Simulation summary

When Ga₅Fe (I4/mcm) is calculated with r2SCAN meta-GGA, the a-axis length is 6.331 Å and the lattice parameter c is 9.555 Å.
When CoZrSi (Cmcm) is calculated with r2SCAN meta-GGA, the a-axis length is 3.518 Å, the cell length b is 9.686 Å, the lattice parameter c is 5.151 Å, the density ρ is 6.744 g cm⁻³, the mean NN distance is 2.460 Å and the average distance d_avg from Co to the 6 nearest atoms is 2.409 Å.